First-principles data

[r2SCAN meta-GGA] CaSc2Te4 (P2/m, #10): E_g (r2SCAN, no SOC) = 0.46 eV